At the HSEsol level, neutral Ba on the Pd site (BaPd) in BaPdP (P-6m2) (24-atom cell) (remark: doubtful) shows a density of states within about 0.4 eV of the Fermi level of 0.285 states/eV per atom.

According to HSEsol, Pt7ZnCu (P312) has a density of states within about 0.4 eV of the Fermi level of 0.575 states/eV per atom and an energy of mixing from Pt7Cu2 and Pt7Zn2 in the P-31m structure of -16.05 meV/atom.

According to GGA-PBEsol, Cu incorporated on the Mg sublattice (CuMg) (site 3 of 4) in Mg7NiO8 (P4/mmm) (1 in 28) (remark: doubtful: the moment doesn't fit the electron count, so bands are partly filled on this k-mesh) has a density of states within about 0.4 eV of the Fermi level of 0.136 states/eV per atom, a spin polarisation near the Fermi level of 15.70 %, a net spin moment of the cell of 4.407 μB and a largest spin moment on one atom of 1.067 μB.

At the r²SCAN level, Ni substituting for Co (site 7 of 7) in Co7Cu3 (P3m1) (3.57% Ni) shows a density of states within about 0.4 eV of the Fermi level of 0.661 states/eV per atom, a spin polarisation near the Fermi level of -58.88 %, a net spin moment of the cell of 47.04 μB and a largest spin moment on one atom of 1.814 μB.

According to r²SCAN, Ga incorporated on the Al sublattice (GaAl) (next to 5 Al) in BaRhAl6 (P4/mmm) (1 in 24) has a density of states within about 0.4 eV of the Fermi level of 0.359 states/eV per atom.

At the GGA-PBEsol level, neutral interstitial W (W(i)) in V2WMoS8 (P-6m2) (36-atom cell) shows a density of states within about 0.4 eV of the Fermi level of 0.322 states/eV per atom, a spin polarisation near the Fermi level of -9.14 %, a net spin moment of the cell of 2.135 μB and a largest spin moment on one atom of 0.826 μB.

According to GGA-PBEsol, neutral In on the Ag site (InAg) in Ca2AgIn (Fm-3m) (32-atom cell) has a density of states within about 0.4 eV of the Fermi level of 0.600 states/eV per atom.

At the r2SCAN+SOC level, Ga incorporated on the Al sublattice (GaAl) in LaYAl2 (P4/mmm) (1 in 16) shows a density of states within about 0.4 eV of the Fermi level of 0.457 states/eV per atom.

At the vdW-DF2 level, Ir substituting for Rh in HfRhNi4 (F-43m) (1 in 4) shows a density of states within about 0.4 eV of the Fermi level of 1.575 states/eV per atom.

According to vdW-DF2, La2AsBr2 (P-3m1) has a density of states within about 0.4 eV of the Fermi level of 0.413 states/eV per atom.

At the r²SCAN level, PdNi2Ge2 (P1) shows a density of states within about 0.4 eV of the Fermi level of 0.409 states/eV per atom.

According to HSE06, W incorporated on the Ti sublattice (WTi) (site 1 of 2) in Ti4TaNb3Ru8 (R-3m) (25% W) has a density of states within about 0.4 eV of the Fermi level of 0.418 states/eV per atom.